r2SCAN+rVV10//rev-vdW-DF2 predicts that the reaction CH3OH* → CH3O* + H* on Rh(211) precovered with 2.8 CH2CHCH2 per nm² (1.07 nm² cell) (remark: the same calculation in rev-vdW-DF2 missed its lab check on clean surfaces' barriers; any barrier to entering the layer is left out; the slab's lower magnetic state isn't used) has an apparent activation energy relative to the gas-phase reactant of -0.06 eV.

LAK on r2SCAN geometries gives an H atom (neighbours In at 1.89 Å (which has 4 O), In at 2.12 Å (5 O); nearest O at 2.73 and 2.84 Å) at an O vacancy holding one H (charge +1; as H on metal; the missing O was bonded to 3 In and 1 Zn; nearest metals In at 2.1 Å, In at 2.2 Å, In at 2.6 Å, Zn at 3.3 Å and In at 3.4 Å) in amorphous In-Zn oxide (In:Zn = 5:1) (remark: such values missed their lab check, which had only other elements; a learned potential made the glass) a quadrupolar coupling C_Q(²H) of 0.034 MHz and an EFG tensor asymmetry of 0.71.

PBE0-D3(BJ)/SMD//B3LYP-D4 predicts that the cleavage of the Si-O bond of Si(SiH₃)₃-OH, a cluster model of silicon, by H₂O in aqueous solution (3 further explicit waters, in pure water, associative path) (remark: this method missed its lab check) has an effective activation Gibbs energy at 25 °C (maximum rise above the lowest preceding minimum, reactants included) of 95.1 kJ mol⁻¹ and a log10(k_Eyring/s⁻¹) per bond at 25 °C in pure water of -3.9.

ωB97M-V/C-PCM//B3LYP-D4 gives breaking of the Si-B bond in SiH₂(OH)-BH₃⁻ by NH₂O⁻ in aqueous solution, with the anion as a cluster model of boron-doped silicon (3 further explicit waters, etchant at 1 mol/L, direct path with no adduct) (remark: this method missed its lab check; the change with temperature is unreliable; continuum solvation is poor at so high a charge) a log10(k_Eyring/s⁻¹) per bond at 80 °C with 1 mol/L etchant of -8.1.

PBEsol at r2SCAN's lattice gives boron substituting for magnesium paired with gallium substituting for magnesium in rock-salt MgO (charge +2, Cs symmetry, local vibrational mode: the 2nd highest of 4) (remark: its lab check passed, but had no case like this) a harmonic vibrational frequency of 1133 1/cm.

RPBE on r2SCAN geometries gives amorphous Ru₄₆W₂₈N₂₆ with one W atom replaced by Au (mean over sites) (remark: not checked against measurements; a learned potential made the glass; only 1 site gave a value; sites were chosen for an easy hop of the host's atom) a binding energy to a neighboring W vacancy (positive = attractive) of -0.74 eV and a Q − Q_self for the vacancy hop, with W as the self-diffusing atom (barrier difference less binding) of 0.79 eV.

LAK on r2SCAN geometries predicts that a Zn atom (bonded to 4 O; 3.49 Å from the defect) at interstitial H (charge -1; as H on metal; nearest metals Zn at 1.6 Å, Zn at 1.7 Å, Zn at 3.1 Å, Zn at 3.5 Å and Ga at 3.5 Å) in amorphous Ga-Zn oxide (Ga:Zn = 1:5) (remark: such values missed their lab check; a learned potential made the glass; usually not the lowest form at this charge; includes a lasting rearrangement of the glass; the sign means little, as η is near 1) has a ⁶⁷Zn NQCC (C_Q) of 8.4 MHz.

HSE06 on r2SCAN+rVV10 geometries predicts that rs-ZnO with 4.17% Ce and 4.17% charge-compensating vacancies on the cation sites (stress-free, one quasi-random Zn44Ce2O48 cell) (remark: not checked against measurements) has a valence-band-edge shift from the wurtzite phase, referenced to the anions of 0.10 eV and a ΔCBM vs. wurtzite, anion alignment of 0.28 eV.

r²SCAN predicts that an O atom (bonded to 2 In, 1 Ga and 1 Zn; 2.68 Å from the defect) at interstitial H (charge -1; as a hydroxyl; nearest metals Zn at 2.4 Å, In at 2.5 Å, Zn at 2.7 Å, In at 2.9 Å and In at 3.0 Å) in amorphous In-Ga-Zn oxide (In:Ga:Zn = 2:1:2) (remark: such values missed their lab check; a learned potential made the glass; it may ionize in a larger cell; metals trap two of the electrons, and in HSE06 such forms are almost never as stable as charge +1) has a ¹⁷O quadrupole coupling constant (C_Q) of 1.75 MHz and an EFG tensor asymmetry of 0.67.

HSE06-D3(BJ)//r2SCAN+rVV10 predicts that the etch step (*CH2)SiF(CH3)2 + HF(g) + NH3(g) → *CH3 + NH3(g) + SiF2(CH3)2(g) (HF breaking the last Si-C back bond, with NH3 as the proton's relay) on α-cristobalite SiO₂(101) surface with 4.9 single silanols/nm² (1.63 nm² cell) has a calculated electronic band gap of the thin slab prior to the step, with surface states included of 7.31 eV, a position of the slab's highest filled level prior to reaction, with the vacuum level set to zero of -8.32 eV, a lowest unoccupied level of the slab relative to the vacuum level before reaction of -1.01 eV, a calculated band gap Eg of the thin slab after reaction (surface states included, any gas-phase product removed) of 7.57 eV, a vacuum-referenced energy of the slab's highest occupied state after reaction and desorption of any volatile product of -8.84 eV and a vacuum-referenced energy of the slab's lowest unoccupied state after reaction and desorption of any volatile product of -1.27 eV.

rev-vdW-DF2 predicts that atomic Co adsorbed on Al/Co-terminated CoAl(110) precovered with 6.6 Cl per nm² (0.91 nm² cell) has a q_Bader(ads) of -0.26 e, a ΔΦ_ads of -0.02 eV and a top harmonic vibrational frequency of the adsorbed species of 281 1/cm.

r2SCAN+rVV10//rev-vdW-DF2 predicts that (CH₃)₂NNH₂ on Ru(0001) with 1.3 hfac nm⁻² preadsorbed (1.59 nm² cell, hfac: hexafluoroacetylacetonate) (remark: the same calculation in rev-vdW-DF2 missed its lab check on clean surfaces) has a surface binding energy of the adsorbate, Eb (negative if bound) of -2.72 eV.